Calculated properties

With DFT-PBEsol, we obtain for Ca$_{2}$SiCO$_{6}$ [R32] (remark: doubtful) a hole conductivity effective mass (directional harmonic mean) of 4.584 m_0.
With DFT-r2SCAN, we obtain for LiIn3As2Se2 [P-4m2] a hole conductivity effective mass (directional harmonic mean) of 0.211 m_0.
Calculations on SnSeS [P1] (+1% biaxial strain in the (001) plane, other dimensions held) with DFT (LDA) yield a hole conductivity effective mass (directional harmonic mean) of 0.452 m_0, an energy relative to the unstrained structure of 2.258 meV atom⁻¹ and a mean biaxial stress (tension positive) of 1.527 GPa.
With DFT-PBEsol, we obtain for monoclinic magnesium tungsten oxide (-3% (010) biaxial strain, out-of-plane dimension fixed) (remark: doubtful) a hole conductivity effective mass (directional harmonic mean) of 2.865 m_0.
Calculations on BST50 (BaSrTi$_{2}$O$_{6}$) [Pm] (+0.8% equibiaxial strain in (100)) with vdW-DF-cx yield a hole conductivity effective mass (directional harmonic mean) of 1.171 m_0.
With DFT-PBEsol, we obtain for YZnGaO$_{4}$ [R3m] (+1.6% (10$\bar{1}$0) biaxial strain, out-of-plane dimension fixed) (remark: doubtful) a hole conductivity effective mass (directional harmonic mean) of 1.645 m_0.
Calculations on Pb2ZrTiO6 [Pmm2] (+1% uniaxial strain along [001]) with DFT (LDA) (remark: doubtful) yield a hole conductivity effective mass (directional harmonic mean) of 0.537 m_0.
Calculations on ScIn$_{3}$O$_{6}$ [R3] with DFT-PBEsol (remark: doubtful) yield a hole conductivity effective mass (directional harmonic mean) of 1.899 m_0.
Calculations on YGa2AlN4 [Pm] with DFT-PBE yield a hole conductivity effective mass (directional harmonic mean) of 1.751 m_0.
Calculations on 2H-lead(II) iodide [P$\bar{3}$m1] (-3.6% equibiaxial strain in (0001)) with DFT (LDA) yield a hole conductivity effective mass (directional harmonic mean) of 0.593 m_0.
Calculations on WMo$_{3}$S$_{4}$Te$_{4}$ [Pm] (+1.5% equibiaxial strain in (001)) with DFT-PBE yield a hole conductivity effective mass (directional harmonic mean) of 1.030 m_0.
Calculations on SnSi$_{6}$C$_{7}$ [R3m] (-1% equibiaxial strain in (11$\bar{2}$0)) with DFT-PBE yield a hole conductivity effective mass (directional harmonic mean) of 0.621 m_0, an energy relative to the unstrained structure of 3.515 meV atom⁻¹ and a mean biaxial stress (tension positive) of -4.968 GPa.
With DFT-PBEsol, we obtain for ordered Sc$_{0.6}$In$_{0.4}$N [I4/mmm] (remark: doubtful: the gap is so narrow that the bands may be inverted) a hole conductivity effective mass (directional harmonic mean) of 0.476 m_0.
In the lab, unstrained CuCl (F-43m) shows a hole mass of 1.8 m_e (from exciton reduced and total masses, exciton spectroscopy). Calculations on beta-cuprous chloride (under uniaxial strain of +1.6% in the [1$\bar{1}$00] direction) with RPBE yield a hole conductivity effective mass (directional harmonic mean) of 1.070 m_0, an energy relative to the unstrained structure of 0.413 meV atom⁻¹ and a uniaxial normal stress (compression negative) of 0.469 GPa.
With DFT-PBE, we obtain for ordered Zr$_{0.5}$Hf$_{0.5}$O$_{2}$ [P2$_{1}$/m] (constrained to the ZrTiO$_{4}$ lattice) (remark: doubtful) a hole conductivity effective mass (directional harmonic mean) of 1.622 m_0.
With DFT-PBEsol, we obtain for a two-dimensional crystal of ordered In$_{0.5}$Ga$_{0.5}$Te a hole conductivity effective mass (directional harmonic mean) of 0.233 m_0.
Calculations on YAlN$_{2}$ [P$\bar{4}$m2] with WC yield a hole conductivity effective mass (directional harmonic mean) of 1.145 m_0.
With DFT-PBEsol, we obtain for calcium nitride fluoride (Ca$_{2}$NF) [P$\bar{3}$m1] (remark: doubtful) a hole conductivity effective mass (directional harmonic mean) of 5.359 m_0.
With DFT-PBE, we obtain for indium niobate (InNbO$_{4}$) [P2/c] (+5.4% [001]/[010] shear strain) (remark: doubtful) a hole conductivity effective mass (directional harmonic mean) of 2.117 m_0.
With SCAN, we obtain for CrAlO$_{2}$Cl$_{2}$ [Pmm2] (under uniaxial strain of +3% in the [010] direction) (remark: doubtful) a hole conductivity effective mass (directional harmonic mean) of 1.398 m_0.
Experimentally, unstrained SiC (3C, F-43m) has a hole mass of 0.45 m_e. Calculations on 3C-SiC [F-43m] (-1.5% biaxial strain in the (111) plane) with GLLB-SC yield a hole conductivity effective mass (directional harmonic mean) of 0.510 m_0.
With SCAN, we obtain for HfZrTi$_{2}$O$_{8}$ [P422] (-4.5% strain along [110], no Poisson relaxation) (remark: doubtful) a hole conductivity effective mass (directional harmonic mean) of 1.907 m_0.
With DFT-PBE, we obtain for ScGa2AlO6 [R3] (-0.75% biaxial strain in the (0001) plane) a hole conductivity effective mass (directional harmonic mean) of 2.087 m_0.
With TPSS, we obtain for GaHfTaO$_{6}$ [P4$_{2}$nm] (under 7.5 GPa pressure) a hole conductivity effective mass (directional harmonic mean) of 1.813 m_0.
Calculations on a two-dimensional crystal of copper aluminum telluride (CuAlTe$_{2}$) (+1.5% in-plane uniaxial strain perpendicular to the shortest lattice vector) with GLLB-SC (remark: doubtful) yield a hole conductivity effective mass (directional harmonic mean) of 0.373 m_0.
Calculations on Lu2SiO5 [P21/c] (-1.5% biaxial strain in the (001) plane) with DFT-PBE yield a hole conductivity effective mass (directional harmonic mean) of 2.071 m_0 and a mean biaxial stress (tension positive) of -4.853 GPa.
Calculations on lanthanum scandate (LaScO$_{3}$) [P3m1] (under 8 GPa pressure) with DFT-PBE (remark: doubtful) yield a hole conductivity effective mass (directional harmonic mean) of 2.127 m_0.
With DFT-PBEsol, we obtain for Mn$_{3}$SSe$_{2}$ [C2/m] a hole conductivity effective mass (directional harmonic mean) of 0.229 m_0 and a largest atomic spin magnetic moment of 4.072 μ_B.
Calculations on MnZn$_{4}$S$_{5}$ [P6$_{3}$mc] with PBE+U yield a hole conductivity effective mass (directional harmonic mean) of 0.687 m_0 and a largest atomic spin magnetic moment of 4.544 μ_B.
With DFT-PBEsol, we obtain for CuAuRe2O8 [I-4] (remark: doubtful) a hole conductivity effective mass (directional harmonic mean) of 2.997 m_0.
With RPBE, we obtain for Sc$_{2}$InAlN$_{4}$ [Cm] (under 10 GPa pressure) a hole conductivity effective mass (directional harmonic mean) of 0.539 m_0.
With revTPSS, we obtain for Cd$_{4}$Mg$_{2}$S$_{3}$Se$_{3}$ [P3m1] a hole conductivity effective mass (directional harmonic mean) of 0.446 m_0.